Task: estimate the mBEEF result for ordered Sr2Sn0.5Si0.5O4 (F222, no. 22).
Answer: atomic volume 16.8 Å³/atom

Task: estimate the r2SCAN meta-GGA result for a P-for-C substitution (P(C)) (site 1 of 6) in ordered Ge3.5Si1.5C3 (Cm, no. 8) (P doping level: 8.33%).
Answer: electronic density of states near the Fermi level (within about 0.4 eV) 0.134 states/eV per atom